Simulation summary

amorphous SiO2 with 4.1 OH per nm², band of the bend of OH bonded to Si (mixed with the Si-O stretch of OH bonded to Si; motion of the slab's own bonds; the lower in wavenumber of 2 such; 2 modes per cell) at the reacting site after the step O-H* + O-Ru(C5H5)* → (O)2Ru* + CpH (earlier: RuCp2 binds at O-H and loses Cp as CpH), 1.5 nm² cell | DFT (PBEsol) (remark: such values missed their lab check in r2SCAN+rVV10; one small patch, and a learned potential made the glass; the product may have lower forms) | intensity-weighted ⟨ν̃_harm⟩ 844 cm⁻¹